Within strained cells' levels (r²SCAN, without spin-orbit coupling), antiperovskite Sr$_{3}$SbN (Pm-3m, #221) is found to have a hole deformation potential Ξ$_{h}$ of 2.8 eV.
Within DFT (r2SCAN), YZr$_{3}$N$_{4}$ (Pm-3m, #221) is found to have a phonon-limited resistivity at room temperature along the most conductive direction (r2SCAN) of 16.88 μΩ-cm.
MoNi$_{2}$Rh (Pmm2, #25) was studied in phonons alone in r²SCAN, at 300 K, where its electron λ$_{mfp}$ (300 K, r2SCAN, any SOC correction applied) equals 4.8 nm and its intrinsic (phonon-limited) resistivity ρ at room temperature equals 32.97 μΩ-cm.
SrP (P-62m) was studied in hybrid DFT (HSE06), where its computed smallest direct gap equals 1.86 eV.
Nb$_{8}$Ru (Fmmm, #69) was studied in r²SCAN+rVV10, where its net magnetization equals 0.00 μB per atom.
CaPt$_{3}$Ge (P4mm, #99) was studied in r²SCAN+rVV10, where its net magnetization equals 0.00 μB per atom.
Within Boltzmann equation in r²SCAN, CuNiF$_{6}$ (R-3, #148) is found to have a r2SCAN BTE coherent share of κ$_{lat}$ at room temperature of 8.24 % and a mean phonon Γ/ω at room temperature (r2SCAN BTE) of 3.73 %.
Within Boltzmann equation in r²SCAN+U, with Gd's mass set to 45, Gd2MoO6 (C2/c) (temperature: 300, grain: 50, mass of: Gd, mass: 45.0) (remark: without scattering by spins) is found to have a Tr(κ$_{ph}$)/3 at room temperature from the phonon Boltzmann equation at the r2SCAN+U level, with one atomic species assigned a different mass of 3.02 W/mK, a lattice thermal conductivity along the most conductive direction at room temperature from the Boltzmann transport equation (r2SCAN+U, atomic mass of one element changed) of 3.62 W/mK, a lattice thermal conductivity along the least conductive direction at room temperature (BTE, r2SCAN+U, atomic mass of one element modified) of 2.66 W/mK, a lattice thermal conductivity anisotropy ratio κ$_{max}$/κ$_{min}$ at room temperature (BTE, r2SCAN+U, one element's mass changed) of 1.36, a directionally averaged lattice thermal conductivity of the isotopically pure crystal at room temperature from the Boltzmann transport equation using r²SCAN+U, with an altered atomic mass for one element of 3.03 W/mK and a lattice thermal conductivity along the a axis at room temperature from the Boltzmann transport equation using r²SCAN+U, with the mass of one element altered of 2.79 W/mK.
Ni$_{15}$Ti$_{4}$O$_{24}$ (P-3m1, #164) (temperature: 300, grain: 1) was studied in Boltzmann equation in r²SCAN+U (remark: without scattering by spins), where its directionally averaged κ$_{L}$ at room temperature (BTE, r2SCAN+U) equals 15.44 W/mK, its lattice thermal conductivity along the least conductive direction at room temperature (BTE, r2SCAN+U) equals 14.74 W/mK, its κ$_{lat}$ anisotropy ratio (max/min) at room temperature from BTE calculations using r2SCAN with a Hubbard U correction equals 1.07 and its direction-averaged κ$_{L}$ for 1 nm grains at room temperature from the r²SCAN+U phonon BTE equals 1.40 W/mK.
Within r²SCAN, with independent particles, Cu$_{3}$Au$_{7}$ (P4/mmm, #123) is found to have a film k at 193 nm of 1.43 and a real part of the film's complex refractive index at 193 nm of 1.52.
Within r²SCAN+rVV10, the (0 1 1) face of Sr$_{2}$CdP$_{2}$ (Cmc2$_{1}$, #36) is found to have a surface energy σ of 0.91 J/m².
tetradymite-type Sb$_{2}$Te$_{2}$Se was studied in r²SCAN+rVV10, where its density equals 6.18 g cm⁻³, its energy above the convex hull of competing phases equals -12 meV atom⁻¹ and its E$_{coh}$ equals 2.86 eV/atom.
Within r²SCAN+rVV10, SrSn3Te4 (P4/mmm) is found to have a density of 5.96 g cm⁻³, an energy above the convex hull of competing phases of 28 meV atom⁻¹ and an E$_{coh}$ of 3.49 eV/atom.
Y$_{4}$MgS$_{7}$ (Cm, #8) was studied in r²SCAN+rVV10, where its density equals 3.82 g cm⁻³, its energy above the convex hull of competing phases equals 18 meV atom⁻¹ and its E$_{coh}$ equals 5.68 eV/atom.
Within harmonic phonons (r²SCAN, with PBEsol+U's Born charges), Mn5O8 (C2/m) is found to have a vibrational zero-point energy at the r²SCAN level of 73.7 meV atom⁻¹, a maximum phonon energy ħω_max (r²SCAN) of 705 cm^-1, a lowest cell-doubling phonon frequency (r2SCAN, negative if imaginary) of 57 cm^-1, a band-edge frequency ratio f$_{upper}$/f$_{lower}$ of the first phononic bandgap calculated with r2SCAN (1 if no gap exists) of 1 and a volumetric heat capacity at 298 K in the harmonic approximation (r2SCAN) of 2.934 MJ/(m³·K).
The (0 0 1) face of RaZn$_{2}$O$_{3}$ (Immm, #71) was studied in DFT (r2SCAN), where its surface energy σ equals 0.90 J/m².